Calculated properties

| crystal | space group | system | functional | result |
|---|---|---|---|---|
| Al2AgLa | Cmcm | (101) face | DFT-r2SCAN | surface energy 1.13 J/m2 |
| Ru3Ta5 | Cmmm | - | DFT-r2SCAN | energy of formation -0.36 eV/atom |
| Zn2Pd2Ba | Fddd | neutral Vac_Zn, Zn-rich | DFT-r2SCAN | defect formation energy 1.20 eV |
| Ga4BaO7 | C2/c | - | DFT-HSE06 | calculated band gap 4.25 eV |
| Co2Si3 | P-3m1 | - | DFT-r2SCAN | shear modulus 106 GPa; Young's modulus 273 GPa |
| Zr4N3 | C2/m | (31-1) face | RPA, on RPBE's structures | adsorption energy of CO in the RPA -3.34 eV |
| NbTiN2 | P63/mmc | - | DFT-r2SCAN | bulk modulus 306 GPa |
| CdRh3Hf2 | P4/mmm | (110) face | DFT-r2SCAN | surface energy 1.63 J/m2 |
| Pt7Rh16Mo | Cm | (021) face | DFT-r2SCAN | surface energy 2.50 J/m2 |
| In4Lu5 | P63/mcm | - | r²SCAN+rVV10 | net moment 0.00 μB/atom |
| Ag8Al7BO16 | P1 | - | r²SCANh | net moment 0.00 μB/atom |
| AlFe3Mn4 | Pmmm | - | DFT-r2SCAN | shear modulus 64 GPa; Young's modulus 158 GPa |